Computed values

PBEsol predicts that GaN: GaN with 1 C and 1 O added, and 1 N removed, in charge state +2, structure a098bd has an energy difference ΔE with respect to the starting configuration of 0.14 eV.
PBEsol predicts that In2O3: In2O3 with 1 N and 2 H added, in charge state −1, structure 50059e has an energy difference ΔE with respect to the starting configuration of -2.74 eV.
PBEsol predicts that Si: silicon with 3 B added and 4 Si removed, in charge state −2, structure dbeac6 has an energy difference ΔE with respect to the starting configuration of -2.54 eV.
PBEsol gives Ru: the Ru(0001) surface with 1 F and 2 Ru added, structure 6fb1db an energy difference ΔE with respect to the starting configuration of 0.15 eV.
PBEsol predicts that MgO: MgO with 4 H added and 1 Mg removed, in charge state +2, structure 983258 has an energy difference ΔE with respect to the starting configuration of 1.02 eV.
PBEsol gives HfO2: polar orthorhombic HfO2 with 1 Si, 1 Y and 1 H added, and 2 Hf removed, structure bb7f8a an energy difference ΔE with respect to the starting configuration of 0.70 eV.
PBEsol predicts that SiO2: α-quartz with 1 B, 1 Na and 1 H added, and 1 O removed, in charge state +2, structure b605af has an energy difference ΔE with respect to the starting configuration of 0.90 eV.
PBEsol predicts that GaAs: GaAs with 1 B and 2 H added, and 1 Ga removed, in charge state −2, structure bd2db5 has an energy difference ΔE with respect to the starting configuration of -0.49 eV.
r²SCAN gives Al2O3: α-Al2O3 with 2 N added and 1 O removed, in charge state −2, structure 2a497b an energy difference ΔE with respect to the starting configuration of -2.14 eV.
PBEsol predicts that Ge: germanium with 1 O, 2 P and 1 H added, and 2 Ge removed, in charge state +1, structure f73151 has an energy difference ΔE with respect to the starting configuration of 0.94 eV.
PBEsol gives Cu: the Cu(111) surface with 3 O added, structure f349f3 an energy difference ΔE with respect to the starting configuration of 0.62 eV.
PBEsol gives SiC: 4H-SiC with 1 C, 1 O and 1 P added, in charge state −1, structure 8e7f94 an energy difference ΔE with respect to the starting configuration of -6.85 eV.